antiparallel bilayer of Bi2SeTe2 sliding from AbCaB CbAcB to AbCaB AcBaC stacking, bottom-up stacking notation, uppercase anions; optB86b-vdW (remark: not checked against measurements; sensitive to the choice of valence shells); shear DW energy (FK model) 0.874 eV/nm; tensile-type domain boundary energy (Frenkel-Kontorova) 1.430 eV/nm; Frenkel–Kontorova width of a tensile-type domain wall 5.46 nm
GaSe-type In2SeTe homobilayer with Se-terminated inner faces, Te-terminated outer faces and In pairs mid-layer, sliding from the AbbA BccB to the AbbA CaaC stacking, bottom-up stacking notation, uppercase anions; r2SCAN+rVV10 (remark: not checked against measurements); shear DW energy (FK model) 0.727 eV/nm; tensile-type domain boundary energy (Frenkel-Kontorova) 1.209 eV/nm; Frenkel–Kontorova width of a tensile-type domain wall 5.39 nm